Calculated properties

Y adatom on Cu(111) by transition-state theory on RPBE with r²SCAN+rVV10's prefactor (remark: the same calculation in r2SCAN+rVV10 missed its lab check on barriers; only a scale, as the barrier is under 3 kT) -> k_hop per path along the easiest direction (T = 25 °C) 8.5e+11 s⁻¹, k_hop per path along the easiest direction (T = 100 °C) 9.4e+11 s⁻¹, k_hop per path along the easiest direction (T = 250 °C) 1.1e+12 s⁻¹, k_hop per path along the easiest direction (T = 400 °C) 1.1e+12 s⁻¹
single Pt adatom on Pt(111) under 3% biaxial tensile strain by transition-state theory on RPBE with PBEsol's prefactor (remark: not checked against measurements) -> k_hop per path along the easiest direction (T = 25 °C) 270000 s⁻¹, k_hop per path along the easiest direction (T = 100 °C) 6.8e+06 s⁻¹, k_hop per path along the easiest direction (T = 250 °C) 2.7e+08 s⁻¹, k_hop per path along the easiest direction (T = 400 °C) 2.1e+09 s⁻¹